## Nb3Ir (Pm-3n), interstitial O
r²SCAN results
E_bind (single O interstitial): 1.88 eV
relaxation volume of one O interstitial: 9.8 Å3
change in total cell magnetisation on addition of one oxygen atom: 0.00 μ_B

## cesium niobium oxide Cs3NbO4 (P21/m), O(i) center
r²SCAN results
E_bind (single O interstitial): -0.06 eV
relaxation volume of one O interstitial: 3.4 Å3
change in total cell magnetisation on addition of one oxygen atom: 0.00 μ_B